According to r²SCAN, monolayer CuInP2S6 in the CuInP2S6-type structure (biaxial strain ε = +4%, uniform polarization switching, fixed cell) (remark: not checked against measurements) has a switching barrier of 274.17 meV per 10-atom cell.